Calculated properties

Au2AgInSb (space group P3m1), neutral Ag-on-Sb antisite, 30-atom cell, from the pure elements
functional: PET-OMat-S (machine-learned potential)
E_form: 0.35 eV

B4PAs2Sb (space group Cm), (010) surface, 6.8 Å film
functional: EV93
ionization potential: 4.94 eV

Sc₂FePt (space group #225), aluminum-on-iron substitution (AlFe), 1 in 8
functional: GGA-PBEsol
remark: doubtful
net spin magnetization integrated over the cell: 1.975 Bohr magnetons

HMnCl₃ (space group #2)
functional: r²SCAN
remark: not the ground state
net magnetic moment μ: 1.00 Bohr magnetons per atom

RbNaS (space group P4/nmm), Ag substituting for Na, 1 in 8
functional: r²SCAN
calculated largest energy gap near the Fermi level: 2.574 eV
calculated HOMO-LUMO energy gap ΔEHL: 2.574 eV

MnGaGe (space group #139), (001) facet, 11.5 Å film
functional: GGA-PBEsol
remark: doubtful
DOS spin polarization near EF: -28.12 %

HfNiAuAl (space group #164), (101̄0) facet, 7.3 Å film
functional: MACE-MPA-0 (machine-learned potential)
E_surf: 1.87 J/m^2

InGa4N5 (space group Imm2), As substituting for N (next to 2 Ga and 2 In), 1 in 15
functional: LDA
remark: doubtful: it includes the strain energy of another functional's geometry
ΔE_sub: 3.00 eV